Computed values

DFT (r2SCAN) gives the (110) surface plane of TmFe4Si2 (thulium iron silicide) [Pnnm, #58] a surface energy of 1.96 J/m².
r2SCAN+rVV10 gives the (100) surface plane of TlIn3P4 (thallium indium phosphide) [P-43m, #215] a surface energy of 0.87 J/m².
DFT (r2SCAN) gives the (110) surface of Sc3Ru4Sn [Im-3m] a surface energy of 2.03 J/m².
DFT (r2SCAN) gives the HgGaAlSiAs4(102) surface [I-4, #82] a surface energy of 0.62 J/m².
r2SCAN+rVV10 predicts that the (010) surface plane of YScO2(O2) [Cm, #8] has a surface energy of 1.57 J/m².
DFT (r2SCAN) predicts that the (010) surface plane of Cs9AuO (cesium gold oxide) [Cmmm, #65] has a surface energy of 0.06 J/m².
DFT (r2SCAN) predicts that the kagome Fe3Sn2(10-11) surface has a surface energy of 1.06 J/m².
r2SCAN+rVV10 predicts that the (111) surface plane of Hg-Cd compound HgCd2 [I4/mmm, #139] has a surface energy of 0.69 J/m².
DFT (r2SCAN) predicts that the (211) surface plane of Eu3Ta2O8 (europium tantalum oxide) [I41/a, #88] has a surface energy of 0.73 J/m².
DFT (r2SCAN) gives the (100) surface plane of Na3YBr6 (sodium yttrium bromide) [P21/c, #14] a surface energy of 0.20 J/m².
DFT (r2SCAN) gives the YHfZr4GeNbO16(113) surface [P-42m, #111] a surface energy of 1.45 J/m².
DFT (r2SCAN) gives the (010) surface plane of CsGaHf2O6 (cesium gallium hafnium oxide) [Immm, #71] a surface energy of 0.31 J/m².
DFT (r2SCAN) predicts that the (10-2) surface of Ga2OF4 [P21/c] has a surface energy of 0.56 J/m².
DFT (r2SCAN) gives the (100) surface plane of FeCr2Te4 (iron chromium telluride) [C2/m, #12] a surface energy of 0.36 J/m².
DFT (r2SCAN) gives the (210) surface plane of Cs2LiTaO4 (cesium lithium tantalum oxide) [Pm-3n, #223] (remark: perhaps lowered by a distortion) a surface energy of 0.20 J/m².
r2SCAN+rVV10 gives the (10-14) surface of calcite-type ScBO3 [R-3c] a surface energy of 1.15 J/m².
r2SCAN+rVV10 predicts that the (211) surface plane of Ag-In compound AgIn [Pm-3m, #221] (remark: perhaps lowered by a distortion) has a surface energy of 0.56 J/m².
r2SCAN+rVV10 gives the InSi2P(10-1) surface [P21, #4] a surface energy of 1.12 J/m².
DFT (r2SCAN) predicts that the (01-12) surface plane of PbBiTe4 (lead bismuth telluride) [P-3m1, #164] has a surface energy of 0.33 J/m².
r2SCAN+U predicts that the SrLaMnNbO6(010) surface [Pc, #7] has a surface energy of 1.07 J/m².
DFT (r2SCAN) predicts that the ZrCuSiAs-type LaZnAsO(101) surface has a surface energy of 0.85 J/m².
DFT (r2SCAN) predicts that the (111) surface of RaPbF6 [Cmme] (remark: may be polar) has a surface energy of 0.69 J/m².
DFT (r2SCAN) gives the Hf3CN(012) surface [Fddd, #70] a surface energy of 2.26 J/m².
DFT (r2SCAN) predicts that the (110) surface plane of La3AlTe6 (lanthanum aluminum telluride) [Cmc21, #36] has a surface energy of 0.38 J/m².